SrCuSbOSe2 [P21/m], La on Sr's site, in the growth that favours it most by r2SCAN with HSE06 band edges -> formation energy (charge +1, Fermi level at VBM) -0.29 eV, formation energy (charge 0, Fermi level at VBM) 1.56 eV, formation energy (charge -1, Fermi level at VBM) 2.73 eV
Bi4Au3La3 [I-43d], substitutional Te impurity at the Bi site (Te(Bi)), optimal growth conditions for forming the defect by r2SCAN+rVV10 with HSE06 band edges -> formation energy (charge +1, Fermi level at VBM) 0.07 eV, formation energy (charge 0, Fermi level at VBM) 0.83 eV